First-principles data

- amorphous InGaZnO4 with a low mass density of 5.53 g cm⁻³, Ga atom (neighbours O at 1.83, 1.84 and 1.86 Å; H at 1.66 Å; nearest metal In at 3.02 Å; 1.66 Å from the defect) at an O vacancy holding one H (charge 0; as H on metal; the missing O was bonded to 2 In, 1 Ga and 1 Zn; nearest metals Ga at 1.8 Å, In at 2.0 Å, In at 2.5 Å, Zn at 2.6 Å and In at 3.2 Å): LAK on r2SCAN geometries (remark: a learned potential made the glass; this form is never the stable one in HSE06) local s spin magnetization inside the PAW sphere 0.010 electrons, on-site p spin magnetisation within the PAW radius 0.018 electrons, atomic d spin population ρd within the PAW radius 0.004 electrons